Calculated properties

1. a-SiO$_2$ (4.1 OH/nm²), reaction [C4H9O3P]H* + Mo(NtBu)2(NMe2)2 → [C4H9O3P]Mo(NtBu)2(NMe2)* + HNMe2 (Mo(NtBu)2(NMe2)2 = bis(tert-butylimido)bis(dimethylamido)molybdenum) at a full inhibitor layer of butylphosphonic acid (bound by BuPO3H2 + OH* → PC4H10O3* + H2O; 3.4 per nm²), 10 Pa gas pressure, 1.45 nm² cell: transition-state theory on ωB97M-V//r²SCAN+rVV10 (remark: not checked against measurements; from a constrained structure, not a true saddle; one patch of a glass that a learned potential made; the slab has a lower form; with estimated vibrations) common logarithm of the forward reaction rate coefficient (per second, from the adsorbed state) at 250 °C 8.1, log10 of the backward rate constant (s⁻¹) at 250 °C 12.0, lg of the reactive collision probability at the surface at 250 °C -2.4
2. amorphous Si$_3$N$_4$ surface with 4.3 NH$_2$ nm⁻² and 4.3 NH nm⁻², reaction N-H* + HfCl4 → N-HfCl3* + HCl at a full inhibitor layer of benzotriazole (bound by benzotriazole + NH2* → C6H4N3* + NH3; 3.4 per nm²), less one molecule per cell,, 10 Pa gas pressure, 1.16 nm² cell: transition-state theory on HSE06-D3(BJ)//r²SCAN+rVV10 (remark: not checked against measurements; from a constrained structure, not a true saddle; its edge-sharing tetrahedra may be unusually reactive; one patch of a glass that a learned potential made; the slab has a lower form; with estimated vibrations) common logarithm of the forward reaction rate coefficient (per second, from the adsorbed state) at 250 °C 1.1
3. amorphous HfO2 with 6.7 OH per nm², reaction BuSH → SBu* + H* (by S-H scission; BuSH = butanethiol), 1.19 nm² cell, gas at 10 Pa: transition-state theory on optB88-vdW//r²SCAN+rVV10 (remark: r2SCAN+rVV10 missed its lab check on sticking probabilities; one patch of a glass that a learned potential made; with estimated vibrations) common logarithm of the forward reaction rate coefficient (per second, from the adsorbed state) at 250 °C 10.2
4. bare ruthenium(0001), reaction Ta(NtBu)(NMe2)3 → Ta(NtBu)(NMe2)2* + NMe2* (Ta(NtBu)(NMe2)3 = (tert-butylimido)tris(dimethylamido)tantalum), 10 Pa gas pressure, 1.01 nm² cell: transition-state theory on optB88-vdW//r²SCAN+rVV10 (remark: r2SCAN+rVV10 missed its lab check on sticking probabilities; crowded by its periodic images) common logarithm of the forward reaction rate coefficient (per second, from the adsorbed state) at 250 °C 9.5